crystal; symmetry; functional; heat of formation [eV/atom]
InBP2; P3m1; r²SCAN; 0.08